ordered LiTa₀.₅Nb₀.₅O₃ (space group Amm2), (010) facet, slab thickness = 13.1 Å by DFT-PBE -> ionization energy 7.76 eV
Na₃AlGeSe (space group Cc), neutral vacancy on the Na sublattice (6-fold site), 24-atom host supercell, chemical potentials taken from the elemental phases by DFT-PBEsol -> ΔEf 1.12 eV
beta-antimony tetroxide by PBE+rVV10L -> computed Eg 2.25 eV [lab value: SbO2 (phase not stated): optical gap = 2.95 eV (UV spectroscopy)]
low cristobalite (silica), (001) facet, slab thickness = 5.3 Å by DFT (LDA) -> CBM depth below vacuum 4.95 eV [lab value: SiO2 (amorphous): electron affinity = 0.9 eV (298 K)]
alpha-zirconium monosilicide (space group Pnma), (001) facet, slab thickness = 7.9 Å by LDA (VWN) -> density of states within about 0.2 eV of the Fermi energy 0.918 states/eV per atom
Sb4SeS5 (space group Cm), sheet, 3 layers by r²SCAN+D4 -> computed lowest direct bandgap 0.309 eV
ordered Ge₀.₇₅Si₀.₂₅ (space group P3m1), neutral Si-on-Ge antisite (next to 3 Ge and 1 Si), 36-atom simulation cell by DFT-PBE -> mean outward relaxation of the nearest neighbours around the defect -0.043 angstrom, largest displacement magnitude among host-lattice atoms 0.048 angstrom
Ge4H, sheet by DFT-PBEsol -> ionization energy 4.36 eV